DFT results

formula	space group	system	method	remark	result	experiment
SrAgBiSe3	P21/m	Bi-site Sb, substituted fraction x = 1/4	r²SCAN	-	unit cell dimension a 8.610 Å; b 4.221 Å; c-axis lattice parameter 9.298 Å; average distance from the dopant site to its 6 nearest neighbors 2.919 Å; ΔV/V (per-atom volumes) -0.672 %	-
LaPbO2Cl	P21/m	Ba substituting for La, 1 in 6	vdW-DF2	doubtful: it includes the strain energy of another functional's geometry	substitutional energy 3.39 eV	-
Ba2SrAg	Pnma	-	mBEEF	doubtful: it includes the strain energy of another functional's geometry	E_f -0.18 eV/atom	-
ordered Mg6ZnIn0.5Ga1.5	P-6	-	MS2	-	DOS within ~0.4 eV of EF 0.386 states/eV per atom	-
ZrPt6Zn5	Cmmm	-	GGA-PBEsol	-	elastic-constant Debye temperature TD 300.6 K	-
NiCu8	I4/mmm	(001) surface plane, 3.6 Å thin film	r²SCAN	-	DOS within ~0.2 eV of EF 0.457 states/eV per atom	-
V5Ge	Cmmm	-	r²SCAN+D3(BJ)-ATM+SOC	-	DOS within ~0.2 eV of EF 0.820 states/eV per atom	-
Ni2Cu7	P-62m	Pd substituting for Cu (13-fold site), 7.14% Pd	optB88-vdW	-	DOS within ~0.4 eV of EF 0.690 states/eV per atom	-
ordered CdS0.5Se0.125Te0.375	P1	-	GGA-PBEsol	-	unit cell dimension a 4.318 Å; b 8.280 Å; c-axis lattice parameter 13.41 Å	-
tetragonal SrHfO3	I4/mcm	-	r²SCAN+SOC	-	calculated widest DOS gap near the Fermi level EF 4.577 eV; calculated ε(lowest unoccupied) − ε(highest occupied) 4.577 eV	SrHfO3 (cubic perovskite, Pm-3m): band gap = 6.1 eV
U2Co2In	P4/mbm	U-site Y, substituted fraction x = 1/12	PET-MAD-S 1.6 (machine-learned potential)	-	substitutional energy -1.72 eV	-
TaMo8	I4/mmm	-	EAM (force field)	-	volume 15.8 Å3/atom	-
MgPb2SnSe4	C2/m	(010) surface plane, 4.2 Å thin film	HSE	-	VBM depth below vacuum 5.28 eV	-
SiC2N4	Pn-3m	-	HSE	-	calculated widest DOS gap near the Fermi level EF 5.452 eV; calculated ε(lowest unoccupied) − ε(highest occupied) 5.452 eV	-
Ru2BiO6	P-31m	neutral native Bi interstitial, 27-atom supercell	optPBE-vdW	-	DOS within ~0.4 eV of EF 0.663 states/eV per atom	-
Mg2Pd3Cu3	Pmmm	neutral Cu on the Mg site, 32-atom supercell, referenced to the pure elements	BEEF-vdW	doubtful: it includes the strain energy of another functional's geometry	formation energy 0.99 eV	-
Pt4Ni5	C2/m	(110) surface plane, 13.3 Å thin film	r²SCAN	-	mean nearest-neighbour (NN) spacing 2.537 Å; slab thickness d between the centres of the outermost atoms 12.25 Å; minimum distance between any two atoms 2.444 Å	-
wolframite-type ScTaO4	P2/c	Mo substituting for Ta, 1 in 4	BEEF-vdW	doubtful: it includes the strain energy of another functional's geometry	substitutional energy 3.95 eV	-
ordered Ga0.4Al0.6Sb0.8P0.2	Cm	-	GGA-PBEsol	-	reciprocal of the direction-averaged inverse hole effective mass 0.126 mₑ; E_mix (ref. Ga2Al3Sb5 and Ga2Al3P5, both Cm) 33.34 meV/atom	-
stannite-type Cu2CdSiTe4	-	Cu-site Ga, substituted fraction x = 1/8	GGA-PBEsol	doubtful	total magnetic moment per cell 0.456 Bohr magnetons; largest on-site spin moment 0.079 Bohr magnetons	-
RaMnSbF	P4/nmm	(100) surface, 9.0 Å film	HSE	not the ground state; doubtful: it includes the strain energy of another functional's geometry	γ_surf 0.97 J/m^2	-
YZrCu2Ga2	P-6m2	-	vdW-DF2	-	DOS within ~0.2 eV of EF 0.806 states/eV per atom	-
ZrB2	P-3m1	Zr-site Sc, substituted fraction x = 1/18	SOGGA	-	DOS within ~0.4 eV of EF 0.077 states/eV per atom	-
ScCu4P2	P42/mnm	neutral Cu-on-Sc antisite, 28-atom cell	HSE	-	DOS within ~0.4 eV of EF 0.186 states/eV per atom	-
SrAgBi	F-43m	(110) surface plane, 5.0 Å thin film	GGA-PBEsol	-	electron affinity 2.73 eV	-
ordered Al0.5Ga0.5BiO4	Immm	-	SCAN0	-	calculated bandgap energy 2.07 eV	-
Cu5Si	Cm	Zn substituting for Si, 1 in 6	r²SCAN	-	substitutional energy -0.25 eV	-
Sn6Ge5Si	P3m1	Al substituting for Ge (site 2 of 5), 1 in 15	optB86b-vdW	-	DOS within ~0.4 eV of EF 0.141 states/eV per atom	-
wurtz-stannite Li2CdGeS4	-	neutral Li on the Ge site, 32-atom supercell, referenced to the pure elements	GGA-PBEsol	-	formation energy 3.04 eV	-
Pt5Cu4	I4/mmm	(100) surface, 16.1 Å film	MS-B86bl	-	E_vac − EF 4.73 eV	-
Mg3Cd2ZnTe6	P-4m2	neutral Cd vacancy, 48-atom supercell, referenced to the pure elements	r²SCAN	doubtful	formation energy 3.17 eV	-
Ti5In2Sb	I4/mmm	(100) surface plane, 6.2 Å thin film	HSE	doubtful: it includes the strain energy of another functional's geometry	γ_surf 1.57 J/m^2	-